Calculated properties

When aniline adsorbed on a-SiO2 with 4.1 F/nm² (1.45 nm² periodic slab model) is calculated with HSE06-D3(BJ)//r2SCAN+rVV10 (remark: not checked against measurements; one patch of a glass that a learned potential made; the slab has a lower form), the molecular E_ads, negative for exothermic adsorption is -0.79 eV.